Calculated properties

Calculations on the calcium indium tin oxide CaIn2SnO6 [#146] ((10-10)-plane biaxial strain: +1.5%) with MACE-MPA-0 (machine-learned potential) yield an energy relative to the unstrained structure of 3.874 meV/atom and an average in-plane stress (σxx + σyy)/2 (tensile > 0) of 3.025 GPa. Calculations on ordered MgTe0.25Se0.75 [#221] ((111)-plane biaxial strain: -2%) with PBEsol+D3(BJ)-ATM yield an energy relative to the unstrained structure of 7.152 meV/atom and an average in-plane stress (σxx + σyy)/2 (tensile > 0) of -2.822 GPa. Calculations on Ba2LuO6P [#225] (+1.6% biaxial strain parallel to (001), zero out-of-plane strain) with PET-MAD-S 1.6 (machine-learned potential) yield an energy relative to the unstrained structure of 7.381 meV/atom and an average in-plane stress (σxx + σyy)/2 (tensile > 0) of 5.666 GPa. Calculations on hexagonal Ga2S3 [P61] (-1% biaxial strain in the (11-20) plane) with r²SCAN yield an energy relative to the unstrained structure of 1.344 meV/atom and an average in-plane stress (σxx + σyy)/2 (tensile > 0) of -0.989 GPa. With GFN1-xTB (tight binding), we obtain for W [#223] ((110)-plane biaxial strain: +2.4%) an energy relative to the unstrained structure of 21.90 meV/atom and an average in-plane stress (σxx + σyy)/2 (tensile > 0) of 7.336 GPa. With PBEsol, we obtain for ordered Cd0.5Zn0.5S [#156] ((0001)-plane biaxial strain: +1%) an energy relative to the unstrained structure of 1.245 meV/atom and an average in-plane stress (σxx + σyy)/2 (tensile > 0) of 1.097 GPa. Calculations on tetradymite-type Bi2SeTe2 (shear strain of +1.8% between the [11-20] and [1-100] directions) with rev-vdW-DF2 yield an energy relative to the unstrained structure of 0.910 meV/atom and a shear stress τ of 0.477 GPa. With r²SCAN, we obtain for CsH6InLiRb [#156] ((0001)-plane biaxial strain: -0.8%) an energy relative to the unstrained structure of 0.325 meV/atom and an average in-plane stress (σxx + σyy)/2 (tensile > 0) of -0.388 GPa. Calculations on InAl2P2As [I-4m2] (-2.4% uniaxial strain along [110]) with PET-OMAD-S (machine-learned potential) yield an energy relative to the unstrained structure of 2.389 meV/atom and a σ (uniaxial, tension positive) of -1.358 GPa. With MACE-MPA-0 (machine-learned potential), we obtain for Hf3TiIn [Imm2] (+3% uniaxial strain along [100]) an energy relative to the unstrained structure of 3.602 meV/atom and a σ (uniaxial, tension positive) of 1.608 GPa. Calculations on the cesium lead bromide CsPbBr3 [#167] ((0001)-plane biaxial strain: -3%) with MACE-MPA-0+D3(BJ) (machine-learned potential) yield an energy relative to the unstrained structure of 6.959 meV/atom and an average in-plane stress (σxx + σyy)/2 (tensile > 0) of -0.863 GPa. With r²SCAN, we obtain for the gallium aluminum nitride GaAl2N3 [#44] ((001)-plane biaxial strain: +1%) an energy relative to the unstrained structure of 1.785 meV/atom and an average in-plane stress (σxx + σyy)/2 (tensile > 0) of 2.817 GPa. Calculations on ordered K0.5Na0.5TaO3 [#225] ((001)-plane biaxial strain: -3%) with PBEsol yield an energy relative to the unstrained structure of 41.10 meV/atom and an average in-plane stress (σxx + σyy)/2 (tensile > 0) of -18.49 GPa. With r2SCAN+D3(BJ), we obtain for AtBiS [#11] (+4.5% axial strain in the [100] direction) an energy relative to the unstrained structure of 2.051 meV/atom and a σ (uniaxial, tension positive) of 0.406 GPa. With PBEsol, we obtain for thortveitite-type Ge2O7Sc2 ((100)-plane biaxial strain: +1.5%) an energy relative to the unstrained structure of 3.023 meV/atom and an average in-plane stress (σxx + σyy)/2 (tensile > 0) of 2.579 GPa. Calculations on epsilon-CoSi (-2.4% axial strain in the [110] direction) with PBEsol yield an energy relative to the unstrained structure of 6.613 meV/atom and a σ (uniaxial, tension positive) of -8.477 GPa. With r2SCAN+D3(BJ)-ATM, we obtain for SrCO3 [R3m] (-1% uniaxial strain along [1-100]) an energy relative to the unstrained structure of 0.515 meV/atom and a σ (uniaxial, tension positive) of -1.296 GPa. With r²SCAN, we obtain for GaAlP2 [I-42d] (+1.5% biaxial strain in the (001) plane) an energy relative to the unstrained structure of 3.922 meV/atom and an average in-plane stress (σxx + σyy)/2 (tensile > 0) of 2.070 GPa. Calculations on ordered In0.25Al0.75P0.75As0.25 [#25] ((001)-plane biaxial strain: +0.75%) with PBEsol yield an energy relative to the unstrained structure of 0.851 meV/atom and an average in-plane stress (σxx + σyy)/2 (tensile > 0) of 0.813 GPa. Calculations on CFKO3Sr [#187] ((0001)-plane biaxial strain: -1%) with PBEsol yield an energy relative to the unstrained structure of 1.596 meV/atom and an average in-plane stress (σxx + σyy)/2 (tensile > 0) of -1.292 GPa. Calculations on GaAl2P3 [P3m1] (-1.2% biaxial strain in the (0001) plane) with PET-MAD-S 1.6+D3(BJ) (machine-learned potential) yield an energy relative to the unstrained structure of 3.475 meV/atom and an average in-plane stress (σxx + σyy)/2 (tensile > 0) of -2.349 GPa. With PET-OMAD-S (machine-learned potential), we obtain for Cu2HgGeSe2Te2 [Fmm2] (+1.6% biaxial strain in the (010) plane) an energy relative to the unstrained structure of 3.873 meV/atom and an average in-plane stress (σxx + σyy)/2 (tensile > 0) of 1.503 GPa. With PET-OMat-S (machine-learned potential), we obtain for AuCu3Zn4 [P4/mmm] (+1.5% shear strain between [100] and [001]) an energy relative to the unstrained structure of 0.603 meV/atom and a shear stress τ of 0.939 GPa. With Stillinger-Weber (force field), we obtain for zincblende GaN [#216] ((110)-plane biaxial strain: -3%) an energy relative to the unstrained structure of 25.82 meV/atom and an average in-plane stress (σxx + σyy)/2 (tensile > 0) of -12.31 GPa. Calculations on AlAsGaN [#160] (shear strain of +3.6% between the [0001] and [11-20] directions) with PET-MAD-S 1.6 (machine-learned potential) yield an energy relative to the unstrained structure of 3.225 meV/atom and a shear stress τ of 1.836 GPa. With PET-OMAD-S (machine-learned potential), we obtain for ordered In0.5Al1.5NAs [#156] ((11-20)-plane biaxial strain: +1%) an energy relative to the unstrained structure of 1.459 meV/atom and an average in-plane stress (σxx + σyy)/2 (tensile > 0) of 1.319 GPa. With r²SCAN, we obtain for Cd2HgS2Te [#44] (+3% biaxial strain parallel to (010), zero out-of-plane strain) an energy relative to the unstrained structure of 17.74 meV/atom and an average in-plane stress (σxx + σyy)/2 (tensile > 0) of 3.120 GPa. Calculations on BIn3N3P [#156] ((11-20)-plane biaxial strain: -2%) with MACE-MPA-0 (machine-learned potential) yield an energy relative to the unstrained structure of 6.480 meV/atom and an average in-plane stress (σxx + σyy)/2 (tensile > 0) of -3.352 GPa. Calculations on Cd3Hg2S4Te [Imm2] (-1.5% biaxial strain in the (100) plane) with PET-MAD-S 1.6 (machine-learned potential) yield an energy relative to the unstrained structure of 2.968 meV/atom and an average in-plane stress (σxx + σyy)/2 (tensile > 0) of -1.159 GPa. With WC, we obtain for the tungsten oxide WO3 [#14] (shear strain of +2.4% between the [001] and [010] directions) an energy relative to the unstrained structure of 0.829 meV/atom and a shear stress τ of 0.790 GPa. Calculations on chalcopyrite GeN2Zn ((001)-plane biaxial strain: +1%) with r²SCAN yield an energy relative to the unstrained structure of 1.596 meV/atom and an average in-plane stress (σxx + σyy)/2 (tensile > 0) of 2.317 GPa. Calculations on the magnesium telluride MgTe [#160] ((0001)-plane biaxial strain: -0.5%) with mBEEF yield an energy relative to the unstrained structure of 0.390 meV/atom and an average in-plane stress (σxx + σyy)/2 (tensile > 0) of -0.364 GPa.